At the LDA level, the Ta-Pd compound TaPd2 (Cmcm) (biaxially strained by +1.6% in the (001) plane) shows a calculated Eg of 0.00 eV. At the HSE12s level, ordered Si2.5Ge1.5C (R3m) (external pressure of 8 GPa) shows a calculated Eg of 0.00 eV.